The recoil ejection of Cu from the surface of Cl-modified Cu(111) (9.1 Cl nm⁻² added to the bare surface) (out-of-plane outward kick to Cu, surface bonds 9 Cu-Cu and 3 Cu-Cl, 1.60 Å below the highest atom, 0.66 nm² cell, T 0 K) was studied in DFT-r2SCAN (remark: this method missed its lab check on differences between elements' cohesive energies), where its frozen-atom removal energy (to take neutral Cu far away with every atom frozen) equals 4.58 eV.
a substitutional chlorine impurity (Cl_O) in amorphous In-Ga-Zn-O of composition In:Ga:Zn = 1:4:1 was studied in DFT-HSE06 (remark: a learned potential made the glass; not checked against measurements; a lower hop is often missed; one hop doesn't show how mobile it is), where its standard deviation over sites of the lowest single-hop barrier (charge +1, Cl moves to another place) equals 0.35 eV.